Simulation summary

Sn₆Ru₄Ba in I4̄2m, #121 | r²SCAN | Ba 5d PDOS at EF (states/eV/Ba atom): 0.32 | Ru 4d PDOS at EF (states/eV/Ru atom): 0.86 | Sn 5s PDOS at EF (states/eV/Sn atom): 0.021 | Sn 5p PDOS at EF (states/eV/Sn atom): 0.28